Computed values

Compound; Symmetry; Case; Method; Remark; Result
amorphous Al2O3 film surface with an areal OH density of 7.2/nm²; -; benzotriazole adsorbed, 1.11 nm² of surface per supercell; transition-state theory on HSE06-D3(BJ)//r²SCAN+rVV10; "not checked against measurements; includes a surface proton's move; one patch of a glass that a learned potential made; the slab has a lower form"; "Arrhenius Ea for molecular desorption at 250 °C 1.44 eV; lg(k_des/s⁻¹), molecular desorption, T = 150 °C 1.2; lg(k_des/s⁻¹), molecular desorption, T = 250 °C 4.5; lg(k_des/s⁻¹), molecular desorption, T = 350 °C 6.7; lg(k_des/s⁻¹), molecular desorption, T = 450 °C 8.3"
the gas-phase dissociative ionization e⁻ + SnBrI3 → SnBrI2⁺ + I + 2 e⁻; -; -; ωB97M-V//ωB97X-D3(BJ); not checked against measurements; thermodynamic threshold (T = 0 K) 10.11 eV
bare Ru(0001); -; "dicarbonyl(cyclopentadienyl)(ethyl)ruthenium adsorbed on a full inhibitor layer of acetic acid (bound by AcOH → C2H3O2* + ½ H2; 7.6 per nm²), less one molecule per cell,, 1.57 nm² cell, gas at 10 Pa"; transition-state theory on optB88-vdW//r²SCAN+rVV10; "not checked against measurements; with estimated vibrations"; log10(θ) at adsorption-desorption equilibrium for the intact molecule, 250 °C, reactions ignored -8.7
single Br-for-Ni substitution 0.2 Å under the mixed Al–Ni termination of NiAl(110); -; Br moves off-site on relaxation; RPBE on rescaled rev-vdW-DF2 geometries; the same calculation in rev-vdW-DF2 missed its lab check on pure metals; "formation energy of substitutional Br on the Ni site, with μ_Br from gas-phase HBr − ½ H2 and μ_Ni from ferromagnetic bulk Ni -0.10 eV; energy change on moving the impurity to this site from an equivalent site 4.2 Å below the surface -5.37 eV"
Ta(CH3)F4 surface species on an Al3Ta(110) slab with aluminum termination; -; -; rev-vdW-DF2; some starts fell apart, so it may be short-lived; "shortest adsorbate-surface Ta-Ta bond length 2.75 Å; closest Ta(ads)–Al(surf) contact 3.00 Å; closest F(ads)–Al(surf) contact 1.80 Å; intra-adsorbate Ta–C bond length 2.19 Å; longest C-H bond length in the adsorbate 1.11 Å; longest Ta-F bond length in the adsorbate 2.20 Å"
TiCpCl3 adsorbed on Al-terminated γ-TiAl(110); -; -; detailed balance with unit sticking on r²SCAN+rVV10//rev-vdW-DF2; "the same calculation in rev-vdW-DF2 missed its lab check on binding energies; the energy of spin polarization is rev-vdW-DF2's; the slab's lower magnetic state isn't used"; "log₁₀ of the desorption rate coefficient in s⁻¹ at 200 °C 7.8; log₁₀ of the desorption rate coefficient in s⁻¹ at 300 °C 9.3; log₁₀ of the desorption rate coefficient in s⁻¹ at 400 °C 10.3"
L21 Ni2HfAl; -; -; RPBE + Boltzmann transport; "the same calculation in r2SCAN missed its lab check; the mean free path is too short for Boltzmann transport to be reliable"; "phonon-limited electrical resistivity at 295 K 36.2 μΩ·cm; phonon-limited electrical resistivity at 373 K 46.1 μΩ·cm; phonon-limited electrical resistivity at 673 K 81.9 μΩ·cm"
NH2/NH-terminated a-Si3N4 (4.3 and 4.3 groups/nm², respectively) following N–H* + MoCl5(g) → N–MoCl4* + HCl(g); -; H2 adsorbed, 1.16 nm² of surface per supercell; transition-state theory on rev-vdW-DF2//r²SCAN+rVV10; "not checked against measurements; one patch of a glass that a learned potential made; the precursor's own reaction is doubtful; the slab has a lower form"; "lg(k_des/s⁻¹), molecular desorption, T = 150 °C 12.7; lg(k_des/s⁻¹), molecular desorption, T = 250 °C 12.7; lg(k_des/s⁻¹), molecular desorption, T = 350 °C 12.6; lg(k_des/s⁻¹), molecular desorption, T = 450 °C 12.6"
CH2NH2(ads) → CHNH2(ads) + H(ads) on Si-terminated NiSi2(111); -; -; rev-vdW-DF2; not checked against measurements; energy of reaction with all species adsorbed separately 0.63 eV
reaction W(Cp)* + H* → W* + CpH* on W(110); -; -; rev-vdW-DF2; "this method missed its lab check; the saddle is only one stage's, and another may be higher; DFT didn't follow the whole path"; activation energy relative to the separately adsorbed reactants 1.51 eV
a-InGaZnO4 at a low density of 5.53 g/cm³; -; "O atom (bonded to 2 In and 1 Zn; 2.71 Å from the defect) at an O vacancy holding one H (charge -1; as H on metal; the missing O was bonded to 1 In and 2 Ga; nearest metals Ga at 1.6 Å, In at 2.1 Å, Ga at 2.5 Å, Zn at 3.4 Å and In at 3.5 Å)"; HSE06 on r²SCAN geometries; "such values missed their lab check; a learned potential made the glass; metals trap two of the electrons, and in HSE06 such forms are almost never as stable as charge +1; includes a lasting rearrangement of the glass"; ¹⁷O C_Q -3.98 MHz
Al(C2H5)F2(ads) → Al(C2H5)F(ads) + F(ads) on Al-terminated RuAl(100); -; -; rev-vdW-DF2; this method puts whole depositions too far uphill; energy of reaction with all species adsorbed separately 0.82 eV
amorphous HfO2 with 6.7 OH per nm²; -; "reaction O-H* + Hf(NMe2)4 → O-Hf(NMe2)3* + HNMe2 (Hf(NMe2)4 = tetrakis(dimethylamido)hafnium) at a full inhibitor layer of trichloro(propyl)silane (bound by Si(nPr)Cl3 + H* → SiC3H7Cl2* + HCl; 2.5 per nm²), 1.19 nm² cell, gas at 10 Pa"; transition-state theory on HSE06-D3(BJ)//r²SCAN+rVV10; "not checked against measurements; a higher saddle may lie on the way; a surface atom is drawn up, over an unknown barrier; an unconfirmed saddle; one patch of a glass that a learned potential made; other bonds change too; the separated products may be too high; with estimated vibrations"; "log10 of the net rate per site in s⁻¹ at 150 °C, for this reaction in the absence of competing ones -19.2; log10 of the net rate per site in s⁻¹ at 250 °C, for this reaction in the absence of competing ones -16.8; log10 of the net rate per site in s⁻¹ at 350 °C, for this reaction in the absence of competing ones -15.2"
amorphous In-Ga-Zn-O (In:Ga:Zn = 1:3:2); -; "Ga atom (bonded to 4 O; 3.64 Å from the defect) at an O vacancy (charge 0; the missing O was bonded to 2 In, 1 Ga and 1 Zn; nearest metals In at 1.8 Å, In at 1.9 Å, Ga at 2.2 Å, Zn at 2.5 Å and Ga at 3.6 Å)"; DFT-r2SCAN; "not checked against measurements; a learned potential made the glass; with the core hole its sign may differ"; "initial-state Ga 1s core-level shift (CLS) from the mean Ga binding energy in the defect-free film 0.15 eV; initial-state Ga 1s core-level binding energy shift relative to the same atom in the defect-free structure -0.03 eV"
Si; Fd-3m, no. 227; In_Si at the (111) intrinsic stacking fault, 0 charge state, dopant plus its carrier as at high doping levels, with respect to its bulk site; r²SCAN (VASP); not checked against measurements; "site energy ΔE in a hexagonal (ABA) stacking environment, 0.4 Å from the central plane of the planar defect -0.194 eV; site energy ΔE in a hexagonal (ABA) stacking environment, 2.8 Å from the central plane of the planar defect -0.128 eV; segregation energy in a cubic-stacked layer 3.6 Å from the fault centre -0.097 eV; segregation energy in a cubic-stacked layer 5.9 Å from the fault centre -0.016 eV; segregation energy in a cubic-stacked layer 9.8 Å from the fault centre -0.006 eV"
gas-phase dissociation Htfac⁺ (rearranged) → CH3C(O)CHC(CF2)OH + F⁺; -; parent molecule: trifluoroacetylacetone (enol); ωB97M-V//ωB97X-D3(BJ); not checked against measurements; 0 K dissociation energy 13.02 eV
amorphous GaZnO_x (Ga/Zn = 1/2); -; "Zn atom (neighbours O at 1.92, 1.97, 1.99 and 2.14 Å; nearest metal Ga at 3.00 Å; 4.4 Å from the defect) at an O vacancy (charge +1; the missing O was bonded to 4 Zn; nearest metals Zn at 1.7 Å, Zn at 1.7 Å, Zn at 2.2 Å, Zn at 3.2 Å and Zn at 3.3 Å)"; DFT-r2SCAN; "a learned potential made the glass; the structure isn't a minimum in HSE06; this form is never the stable one in HSE06"; "atomic s spin population ρs in the PAW sphere 0.002 electrons; spin-up minus spin-down p occupancy of the atom's PAW sphere 0.003 electrons; nd↑ − nd↓ in the atom's PAW sphere 0.003 electrons"
hydroxylated monoclinic ZrO2(-111), with 4.5 bridging OH per nm²; -; reaction O-H* + HfCp(NMe2)3 → O-Hf(C5H5)(NMe2)2* + HNMe2 (HfCp(NMe2)3 = (cyclopentadienyl)tris(dimethylamido)hafnium), 1.33 nm² cell; HSE06-D3(BJ)//r²SCAN+rVV10; r2SCAN+rVV10 missed its lab check on barriers; ΔETS (vs. separated reactants) -1.52 eV
H-covered GaN(0001), strained by −3.0% in its plane; -; reaction H* + H* → H2(g) (recombinative desorption) at two neighbouring top atoms (Ga-H and Ga-H), H adatoms at 0.75 per surface atom, 0.99 nm² cell; r²SCAN+rVV10; -; "R(H-H) in the transition-state geometry, new bond 0.78 Å; R(Ga-H) in the transition-state geometry, shorter of the two bonds broken 2.37 Å; transition-state interatomic distance of the Ga–H bond broken in the reaction, larger of two values 2.39 Å; lower limit of the transition-state imaginary frequency 437 cm⁻¹"
GaCl3 adsorbed on bare CoSi2(111), ending in a Si-Co-Si trilayer; -; coverage 0.91 per nm², reacted: split into GaCl2 (on Co and Si) and Cl (on Co and Si), 1 Ga-Cl bond opened; r²SCAN+rVV10; "not checked against measurements; counts from the monomer, though the vapour can be largely dimers; other products may be lower"; E_ads for reactive adsorption from the gas phase (negative if exothermic) -2.50 eV
the gas-phase dissociation CdMe⁺ → Cd + CH3⁺; -; -; ωB97M-V//ωB97X-D3(BJ); not checked against measurements; 0 K dissociation energy 3.20 eV
amorphous In-Ga-Zn-O (In:Ga:Zn = 4:2:3); -; Ga atom (bonded to 4 O at 1.80 to 1.85 Å), quenched, defect-free, sample ID 3; DFT-r2SCAN; "such values missed their lab check; a learned potential made the glass"; "⁷¹Ga NMR quadrupolar coupling parameter C_Q -8.1 MHz; EFG tensor asymmetry 0.77"
the aqueous conversion of C4H7NO4 (singlet, closed by a hydrogen bond from an acidic OH to another of its oxygens, protonated at amine N and carboxyl O) to C4H7NO4 (singlet, protonated at amine N and carboxyl O); -; ligand, in any protonation state: L-aspartate; ωB97M-V/SMD//B3LYP-D4 with 12 explicit outer waters and a learned potential's vibrations; "not checked against measurements; unsure by about 10 kJ/mol"; standard Gibbs energy change (ΔG°, 25 °C) 0.0 kJ mol⁻¹
an adlayer of CO on Al/Ir-terminated IrAl(110); -; 1.02 nm² cell; optB88-vdW//rev-vdW-DF2; not checked against measurements; "mean adsorption energy (per adsorbate, negative for favorable adsorption) at a surface density of 1.0 nm⁻² -2.11 eV; mean adsorption energy (per adsorbate, negative for favorable adsorption) at a surface density of 3.9 nm⁻² -2.03 eV; mean adsorption energy (per adsorbate, negative for favorable adsorption) at a surface density of 5.9 nm⁻² -1.95 eV; mean adsorption energy (per adsorbate, negative for favorable adsorption) at a surface density of 7.8 nm⁻² -1.80 eV; mean adsorption energy (per adsorbate, negative for favorable adsorption) at a surface density of 9.8 nm⁻² -1.50 eV; mean adsorption energy (per adsorbate, negative for favorable adsorption) at a surface density of 11.7 nm⁻² -1.31 eV"